Formula; System; Theory; Remark; Result
N-doped m-HfO2 (P21/c), 3.12% of anion sites substituted, with 1.56% compensating O vacancies; Hf32O61N2 cell at its equilibrium lattice parameters; LDA; not checked against measurements; "short lattice constant of the pseudocubic cell 5.060 Å; intermediate pseudocubic lattice parameter 5.136 Å; long-axis lattice parameter of the pseudocubic cell 5.225 Å"
Pca2_1 ZrO2:(Al,Ti) with 12.5% Al and 6.25% Ti on the cation sublattice and 3.12% charge-compensating V_O on the O sublattice; fully relaxed, one Zr26Al4Ti2O62 special quasirandom structure (SQS), single-domain, x_1 along the long axis and x_3 along P, with P referenced to fluorite; PBEsol; not checked against measurements; "C11 255 GPa; C22 311 GPa; C33 306 GPa; C23 109 GPa; C13 65 GPa; C12 110 GPa"